[r2SCAN meta-GGA] GaTiTaO₆ (P4₂nm, no. 102): effective mass of conduction electrons within the a–b plane = 2.1 m₀, electron effective mass along c = 0.64 m₀
[r²SCAN+rVV10] C₁₅H₁₈O₃S₂ (Cc, no. 9): effective mass of electrons along the crystallographic b axis = 7.3 m₀, electron mass parallel to the a-axis = 26 m₀
[r²SCAN+rVV10] Rb₂CeAcSe₄ (P2/m, no. 10): effective mass of electrons along the crystallographic b axis = 11 m₀, electron mass parallel to the a-axis = 38 m₀
[r²SCAN+rVV10] ErSI (Pmmn, no. 59): electron mass parallel to the a-axis = 0.46 m₀, effective mass of electrons along the crystallographic b axis = 1.2 m₀, electron effective mass along c = 1.9 m₀
[r2SCAN meta-GGA] Y2MoO6 (C2/c): conduction-band effective mass at 4° from the c axis = 5.0 m₀, effective mass of electrons at an angle of 4° to the normal of the (100) plane = 34 m₀, effective mass of electrons along the crystallographic b axis = 48 m₀
[r²SCAN+rVV10] C₅H₉GdN₂O₈ (C222₁, no. 20): electron mass parallel to the a-axis = 12 m₀, electron effective mass along c = 17 m₀
[r²SCAN+rVV10] TlAcCl (R3̄m, no. 166): effective mass of conduction electrons within the a–b plane = 0.19 m₀, electron effective mass along c = 0.58 m₀
[r²SCAN+U] BaV₄O₈ (C2/m, no. 12): electron mass parallel to the a-axis = 2.0 m₀, effective mass of electrons along the crystallographic b axis = 5.1 m₀
[r2SCAN meta-GGA] Ca2SnO2Se2 (C2/m): effective mass of electrons along the crystallographic b axis = 0.73 m₀, conduction-band effective mass at 2° from the c axis = 1.5 m₀, effective mass of electrons at an angle of 2° to the normal of the (100) plane = 2.8 m₀
[r²SCAN+rVV10] C18H16N2O (P-1): effective mass of electrons (11° from the normal to the a–c plane) = 1.6 m₀, electron effective mass me* at 10° from a = 2.6 m₀, me* (8° from c*) = 26 m₀
[r²SCAN+rVV10] C₁₃H₉BrOS (P2₁, no. 4): effective mass of electrons along the crystallographic b axis = 2.4 m₀, effective electron mass at 23° to the [101] direction = 2.8 m₀, effective electron mass at 33° to the [101̄] direction = 4.7 m₀
[r²SCAN+rVV10] Na2GaAlTe4 (I-4): effective mass of conduction electrons within the a–b plane = 1.4 m₀, electron effective mass along c = 0.65 m₀
[r2SCAN meta-GGA] BaCaOsO₆ (P312, no. 149): effective mass of conduction electrons within the a–b plane = 1.9 m₀, electron effective mass along c = 1.2 m₀
[r²SCAN+rVV10] NaCuZn₂Cl₆ (C2/c, no. 15): me* (27° from c*) = 0.37 m₀, effective electron mass m*e (⊥ to that direction) = 0.46 m₀
[r2SCAN meta-GGA] Li3PdGa3O8 (R-3m): effective mass of conduction electrons within the a–b plane = 0.79 m₀, electron effective mass along c = 1.4 m₀
[r2SCAN meta-GGA] RbLiNpO₃ (Cmcm, no. 63): electron effective mass along c = 2.5 m₀, electron mass parallel to the a-axis = 2.9 m₀